At the LDA+SOC level, WC-type ZrS in P-6m2 shows a mean density of states in a window of roughly ±0.2 eV centred on E_F of 0.135 states/eV per atom.
According to HSE06, Ti2ZrAl6 in P6/mmm has a mean density of states in a window of roughly ±0.2 eV centred on E_F of 0.512 states/eV per atom.